Sr3InGaSn2 [Imm2] by DFT-r2SCAN -> elastic constant C11 89.6 GPa, elastic constant C12 16.5 GPa, elastic constant C13 21.4 GPa, elastic constant C22 63.8 GPa, elastic constant C23 17.2 GPa, elastic constant C33 82.4 GPa
Sc2MoNi9 [P4/mmm] by DFT-r2SCAN -> elastic constant C11 278 GPa, elastic constant C12 139 GPa, elastic constant C13 141 GPa, elastic constant C33 271 GPa, elastic constant C44 112 GPa, elastic constant C66 111 GPa
Sr2AgBiO6 [P21/c] by DFT-r2SCAN -> elastic constant C46 17.6 GPa
K2Ru(NO)(NO2)2Cl3 [P21/m] by DFT-r2SCAN -> elastic constant C11 19.3 GPa, elastic constant C12 15.6 GPa, elastic constant C13 13.7 GPa, elastic constant C22 31.8 GPa, elastic constant C23 13.9 GPa, elastic constant C33 21.3 GPa
La3RhPd2In3 [P-62m] by DFT-r2SCAN -> elastic constant C11 107 GPa, elastic constant C12 59.6 GPa, elastic constant C13 78.1 GPa, elastic constant C33 99.8 GPa, elastic constant C44 36.4 GPa
Ba2PdHfO6 [Fm-3m] by DFT-r2SCAN -> elastic constant C11 334 GPa, elastic constant C12 85.1 GPa, elastic constant C44 92.0 GPa
RbTh2(PO4)3 [C2/c] by DFT-r2SCAN -> elastic constant C11 173 GPa, elastic constant C12 55.3 GPa, elastic constant C13 51.4 GPa, elastic constant C22 217 GPa, elastic constant C23 66.0 GPa, elastic constant C33 143 GPa
SrGa2Te4 [Cccm] by r2SCAN+rVV10 -> elastic constant C11 70.5 GPa, elastic constant C12 15.9 GPa, elastic constant C13 14.1 GPa, elastic constant C22 50.8 GPa, elastic constant C23 12.3 GPa, elastic constant C33 51.4 GPa